* orthorhombic ZnMn$_2$Se$_3$ (space group Imm2): r²SCAN theoretical bandgap energy 2.29 eV
* hexagonal RbPF$_6$ (space group P6$_3$mc): r²SCAN ρ$_{calc}$ 2.57 g/cm3, decomposition energy ΔE$_d$ (compound minus competing phases) 25 meV per atom, atomisation energy per atom 4.18 eV atom⁻¹
* Rb2KMoF6 (space group Fm-3m): r²SCAN+U ρ$_{calc}$ 3.72 g/cm3, decomposition energy ΔE$_d$ (compound minus competing phases) -6 meV per atom [experiment: density = 3.92 g/cm³ (elpasolite, powder)]
* orthorhombic TlPdCl$_3$ (space group Cmcm): r²SCAN+rVV10 cell volume per atom 23.5 Å^3/atom